Hf2SnSSe5 (space group P3m1)
functional: HSE06
remark: doubtful: it includes the strain energy of another functional's geometry
formation energy: -1.18 eV per atom

Ga3AsP2 (space group Cmc2_1)
functional: PET-OMat-S (machine-learned potential)
formation energy: -0.38 eV per atom